First-principles data

Crystal	Symmetry	Method	Remark	Formation energy [eV per atom]
HgPbSTe	No. 160	MS2	doubtful: it includes the strain energy of another functional's geometry	-0.2
Y$_2$TlP$_3$	No. 187	PET-MAD-S 1.6 (machine-learned potential)	-	-0.9